Q: What does ωB97X-D3(BJ) give for gaseous Ru(allyl)I(CO)2 (name: (allyl)dicarbonyliodoruthenium)?
A: The smallest C-Ru-allyl angle is 100 degrees, the largest C-Ru-allyl angle is 136 degrees and the I-Ru-allyl angle is 126 degrees.